{"compound": "ordered Al0.5Ga0.5As", "space_group": "Cm", "method": "PBEsol", "harmonic mean of the directional hole effective masses [m0]": 0.142}
{"compound": "ordered Ge0.5Si0.5O2", "space_group": "P21", "method": "LDA", "remark": "doubtful", "harmonic mean of the directional hole effective masses [m0]": 2.734}
{"compound": "ordered Sc0.5In0.5N", "space_group": "Pmmn", "method": "LAK", "harmonic mean of the directional hole effective masses [m0]": 0.595}
{"compound": "SnZr3Sr4O12", "space_group": "P4/m", "method": "LDA", "remark": "doubtful", "harmonic mean of the directional hole effective masses [m0]": 2.422}
{"compound": "WMoSe4", "space_group": "Pmmn", "method": "optB88-vdW", "harmonic mean of the directional hole effective masses [m0]": 0.895}
{"compound": "ordered W0.5Mo0.5STe", "space_group": "Cm", "method": "SCAN", "harmonic mean of the directional hole effective masses [m0]": 1.449}
{"compound": "ordered Sc0.6In0.4N", "space_group": "Immm", "method": "PBE", "harmonic mean of the directional hole effective masses [m0]": 0.461, "GH [GPa]": 112.1, "modulus of elasticity (Hill average) [GPa]": 279.3, "Poisson's ratio (Voigt–Reuss–Hill average)": 0.245, "polycrystalline longitudinal sound velocity [km s⁻¹]": 7.480}
{"compound": "ordered Zr0.5Ti0.5O2", "space_group": "Pmn21", "method": "PBE", "harmonic mean of the directional hole effective masses [m0]": 2.082}
{"compound": "AlNaSSe", "space_group": "R3m", "method": "PBE", "remark": "doubtful", "harmonic mean of the directional hole effective masses [m0]": 0.475}
{"compound": "NbGaS2Se2", "space_group": "Pm", "method": "r²SCAN+D3(BJ)", "remark": "doubtful: the gap is so narrow that the bands may be inverted", "harmonic mean of the directional hole effective masses [m0]": 0.266}
{"compound": "AlGaZn3N4", "space_group": "Cc", "method": "LDA", "harmonic mean of the directional hole effective masses [m0]": 1.051}
{"compound": "TiGe2SiO8", "space_group": "Pmmn", "method": "PBEsol", "harmonic mean of the directional hole effective masses [m0]": 1.478}
{"compound": "ordered SnPtS1.5Se2.5", "space_group": "Pm", "method": "rVV10", "harmonic mean of the directional hole effective masses [m0]": 0.370}
{"compound": "KAgBr2", "space_group": "P-3m1", "method": "PBE", "harmonic mean of the directional hole effective masses [m0]": 1.114}
{"compound": "TlGaTeSe", "space_group": "Ima2", "method": "WC", "remark": "doubtful: the gap is so narrow that the bands may be inverted", "harmonic mean of the directional hole effective masses [m0]": 0.387}
{"compound": "Al5SbP3As", "space_group": "P1", "method": "PBE", "harmonic mean of the directional hole effective masses [m0]": 0.301, "excess enthalpy over a mechanical mixture of I-4 Al5P4As and I-4 Al5Sb4As [meV per atom]": 23.40}